DFT results

Within BLYP, Nb₂SrC₂ (#10) is found to have a mean density of states in a window of roughly ±0.2 eV centred on EF of 0.520 states/eV per atom.
Co₂MoTa (#65) (shear strain of +2.4% between the [001] and [100] directions) was studied in GGA-PBEsol (remark: doubtful: the k-mesh, or the interpolation on it, may be too coarse), where its mean density of states in a window of roughly ±0.2 eV centred on EF equals 0.931 states/eV per atom and its mean Fermi velocity ⟨vF⟩ equals 3.946 10⁵ m/s.
Within GGA-PBEsol, WTa₃C₄ (#166) (at 5 gigapascals) is found to have a mean density of states in a window of roughly ±0.2 eV centred on EF of 0.332 states/eV per atom.
In₂Cu (#164) was studied in GGA-PBE, where its mean density of states in a window of roughly ±0.2 eV centred on EF equals 0.352 states/eV per atom and its mean Fermi velocity ⟨vF⟩ equals 10.76 10⁵ m/s.
Na (#194) was studied in r²SCAN, where its mean density of states in a window of roughly ±0.2 eV centred on EF equals 0.456 states/eV per atom and its mean Fermi velocity ⟨vF⟩ equals 10.91 10⁵ m/s.
AlIrMnTa (#216) was studied in GGA-PBE (remark: doubtful), where its mean density of states in a window of roughly ±0.2 eV centred on EF equals 0.033 states/eV per atom.
Within LDA, a 2D sheet of Mo₂NbTaSe₈ (uniaxial ΔL/L0 = -0.75% along the in-plane direction orthogonal to a shortest lattice vector) is found to have a mean density of states in a window of roughly ±0.2 eV centred on EF of 0.626 states/eV per atom.
Within revTPSS, VNbO₄ (#65) (+2.25% axial strain along [001] at fixed cross-section) is found to have a mean density of states in a window of roughly ±0.2 eV centred on EF of 0.512 states/eV per atom, a DOS spin polarization near EF of 93.91 % and a maximum atom-resolved spin moment of 1.733 Bohr magnetons.
Within GGA-PBEsol, Ir₂MoTa (#123) is found to have a mean density of states in a window of roughly ±0.2 eV centred on EF of 0.693 states/eV per atom and a mean Fermi velocity ⟨vF⟩ of 5.815 10⁵ m/s.
Within LDA, WTiSe4 (P-6m2) (remark: doubtful) is found to have a mean density of states in a window of roughly ±0.2 eV centred on EF of 0.233 states/eV per atom.
Within LDA (VWN), SnFeIr₂ (#225) is found to have a mean density of states in a window of roughly ±0.2 eV centred on EF of 1.520 states/eV per atom, a mean Fermi velocity ⟨vF⟩ of 1.705 10⁵ m/s, a DOS spin polarization near EF of -70.35 % and a maximum atom-resolved spin moment of 2.917 Bohr magnetons.
CuPt (#123) (at 6 gigapascals) was studied in GGA-PBE, where its mean density of states in a window of roughly ±0.2 eV centred on EF equals 0.870 states/eV per atom and its mean Fermi velocity ⟨vF⟩ equals 4.080 10⁵ m/s.
Within GGA-PBEsol, C15 TaV2 (Fd-3m) (-4.5% biaxial strain in the (001) plane, other dimensions held) is found to have a mean density of states in a window of roughly ±0.2 eV centred on EF of 1.081 states/eV per atom, a strain-induced change in total energy of 95.00 meV per atom and a mean in-plane stress σ∥ (positive = tensile) of -25.73 GPa.
FeSrNO₂ (#123) was studied in r²SCAN, where its mean density of states in a window of roughly ±0.2 eV centred on EF equals 0.406 states/eV per atom, its DOS spin polarization near EF equals 39.67 % and its maximum atom-resolved spin moment equals 2.681 Bohr magnetons.
hexagonal NiSe (P63/mmc) (+2% biaxial strain in the (11-20) plane, other dimensions held) was studied in vdW-DF-cx, where its mean density of states in a window of roughly ±0.2 eV centred on EF equals 0.709 states/eV per atom, its strain-induced change in total energy equals 9.269 meV per atom and its mean in-plane stress σ∥ (positive = tensile) equals 4.780 GPa.
CuLaRbO₃ (#44) (at 8 gigapascals) was studied in GGA-PBEsol, where its mean density of states in a window of roughly ±0.2 eV centred on EF equals 0.146 states/eV per atom.